{"formula": "reactant complex of the gas-phase reaction Hf(CH3O)(MeCp)2(CH3) + C6H5OH → Hf(OC6H5)(CH3O)(MeCp)(CH3) + MeCpH", "case": "singlet; second reactant: a molecular model of a phenolic hydroxyl; surface modeled: an oxidised carbon mask, or a resist; MeCpH: 1-methylcyclopentadiene", "xc": "ωB97M-V//ωB97X-D3(BJ)", "remark": "not checked against measurements", "ΔH(298 K) relative to separated reactants [kJ/mol]": -42.2}
{"formula": "intermediate species in the vapor-phase ligand exchange of Al(CH3)2Cl with AlI3 producing Al(CH3)ClI and Al(CH3)I2", "case": "2S+1 = 1, both reactant-side and product-side bonds present", "xc": "PBE0-D3(BJ)//ωB97X-D3(BJ)", "remark": "not checked against measurements", "ΔH(298 K) relative to separated reactants [kJ/mol]": -96.0}
{"formula": "the product complex of the gas-phase ligand exchange MoF5 + AlH3 → MoHF4 + AlH2F", "case": "doublet", "xc": "PBE0-D3(BJ)//ωB97X-D3(BJ)", "remark": "not checked against measurements", "ΔH(298 K) relative to separated reactants [kJ/mol]": -258.9}
{"formula": "MoO2Br2···SiH(NH2)3 precursor complex en route to MoH(O)(OSi(NH2)3)Br2 in the gas phase", "case": "singlet; second reactant: a molecular model of a hydride on nitride; surface modeled: silicon nitride", "xc": "PW6B95-D3(BJ)//ωB97X-D3(BJ)", "remark": "not checked against measurements", "ΔH(298 K) relative to separated reactants [kJ/mol]": -63.4}
{"formula": "reactant complex (RC) for the insertion reaction TaI5 + SiCl2 → Ta(SiCl2I)I4 in the gas phase", "case": "spin singlet", "xc": "PW6B95-D3(BJ)//ωB97X-D3(BJ)", "remark": "not checked against measurements", "ΔH(298 K) relative to separated reactants [kJ/mol]": -68.9}
{"formula": "intermediate species in the vapor-phase ligand exchange of NbI5 with AlCl3 producing NbClI4 and AlCl2I", "case": "2S+1 = 1, both reactant-side and product-side bonds present", "xc": "PBE0-D3(BJ)//ωB97X-D3(BJ)", "remark": "not checked against measurements", "ΔH(298 K) relative to separated reactants [kJ/mol]": -94.0}
{"formula": "product complex of the gas-phase silylation TiCpCl3 + SiH4 → Ti(SiH3)Cl3 + CpH", "case": "spin singlet", "xc": "PW6B95-D3(BJ)//ωB97X-D3(BJ)", "remark": "not checked against measurements", "ΔH(298 K) relative to separated reactants [kJ/mol]": 160.9}
{"formula": "product complex of the gas-phase silylation Ti(N(CH3)2)2Cl2 + SiH4 → Ti(N(CH3)2)(SiH3)Cl2 + HN(CH3)2", "case": "spin singlet", "xc": "PW6B95-D3(BJ)//ωB97X-D3(BJ)", "remark": "not checked against measurements", "ΔH(298 K) relative to separated reactants [kJ/mol]": 33.1}
{"formula": "product complex of the gas-phase protolysis Ir(Me-amd)(CO)2 + N2H4 → Ir(NH2NH)(CO)2 + HMe-amd", "case": "singlet; HMe-amd: N,N'-dimethylacetamidine, Me-amd: N,N'-dimethylacetamidinate", "xc": "ωB97M-V//ωB97X-D3(BJ)", "remark": "not checked against measurements", "ΔH(298 K) relative to separated reactants [kJ/mol]": -26.0}
{"formula": "reactant complex (RC) for the ligand-exchange reaction CuI + SiH2Cl2 → CuCl + SiH2ClI in the gas phase", "case": "spin singlet", "xc": "ωB97M-V//ωB97X-D3(BJ)", "remark": "not checked against measurements", "ΔH(298 K) relative to separated reactants [kJ/mol]": -71.8}
{"formula": "an intermediate of the gas-phase oxidative addition Mo(CH2CHCH2)Cp(CO) + Si2H6 → Mo(CH2CHCH2)(SiH3)2Cp(CO)", "case": "singlet, with both the old and the new bonds", "xc": "ωB97M-V//ωB97X-D3(BJ)", "remark": "not checked against measurements", "ΔH(298 K) relative to separated reactants [kJ/mol]": -140.9}
{"formula": "reactant complex of the gas-phase oxidative addition Ru(dmbd)(CO)2 + NH3 → RuH(dmbd)(NH2)(CO)2", "case": "singlet; dmbd: 2,3-dimethylbutadiene", "xc": "PBE0-D3(BJ)//ωB97X-D3(BJ)", "remark": "not checked against measurements", "ΔH(298 K) relative to separated reactants [kJ/mol]": -100.6}